First-principles data

With DFT (r2SCAN), we obtain for NaLaZr₂O₆ in Pmn2₁ an energy per atom referenced to the R3 structure of -15.52 meV/atom.